DFT results

PET-OMAD-S (machine-learned potential) run on YNi2Si2 [I4/mmm] finished: incompressibility = 138 GPa
GGA-PBEsol run on PbSeSn₂Te₃Zn [Amm2] finished: incompressibility = 33 GPa
SevenNet-0 (machine-learned potential) run on Sc₂Te₃ [P2₁/m] finished: incompressibility = 18 GPa
MACE-MPA-0 (machine-learned potential) run on Ag₂LaMg [R-3m] finished: incompressibility = 53 GPa
GGA-PBEsol run on HfNbO₆Sc [P-31c] finished: incompressibility = 176 GPa
HSE run on AgCuGa [P-6m2] finished: incompressibility = 95 GPa
GGA-PBEsol run on CrPt₂ [Immm] (remark: not the ground state; doubtful) finished: incompressibility = 294 GPa
GGA-PBEsol run on GaScAl3N5 [P1] finished: incompressibility = 184 GPa
GGA-PBEsol run on Ta2WV2C5 [P3m1] finished: incompressibility = 320 GPa
GGA-PBEsol run on AgIn₂Ti₂Zr [I4/mmm] finished: incompressibility = 112 GPa
PET-OMAD-S (machine-learned potential) run on CaPt₂ScTi [I-4m2] finished: incompressibility = 102 GPa
PET-OMat-S (machine-learned potential) run on ordered Hf₀.₅Zr₀.₅N [P4/mmm] finished: incompressibility = 247 GPa
GGA-PBEsol run on In₅Ni₆Sn [R32] finished: incompressibility = 112 GPa
GGA-PBEsol run on MgSnTe₂ [P3m1] finished: incompressibility = 37 GPa
PET-MAD-S 1.6 (machine-learned potential) run on TaReMoP3 [Cm] finished: incompressibility = 209 GPa
MACE-MPA-0 (machine-learned potential) run on ordered Ba₀.₅Sr₀.₅Cu₂O₃ [C2/m] finished: incompressibility = 82 GPa